First-principles data

Q: What does r²SCAN give for B-V2O5 [C2/c]?
A: The minimum vanadium–oxygen bond distance d_min is 1.63 angstrom.

Task: estimate the r²SCAN result for SrV2O6 [Pnma].
Answer: minimum vanadium–oxygen bond distance d_min 1.60 angstrom and minimum strontium–oxygen bond distance d_min 2.56 angstrom

Task: estimate the r²SCAN result for AlTaO4 [C2/m].
Answer: minimum tantalum–oxygen bond distance d_min 1.81 angstrom and minimum aluminum–oxygen bond distance d_min 1.82 angstrom

Task: estimate the r2SCAN+U result for BaCoO2 [P3121].
Answer: minimum cobalt–oxygen bond distance d_min 1.93 angstrom and minimum barium–oxygen bond distance d_min 2.67 angstrom